First-principles data

Crystal; Symmetry; System; Method; Unit-cell parameter a [Å]; Unit-cell edge length b [Å]; Unit-cell edge length c [Å]; Average distance from the impurity site to the 4 nearest atoms [Å]; Atomic volume change ΔΩ/Ω0 [%]
ordered Ba0.5Sr1.5CuO3; C2, no. 5; Li_{Cu} center (site 1 of 2), Li doping level: 25%; DFT-PBEsol; 5.321; 12.70; 5.307; 2.066; -0.157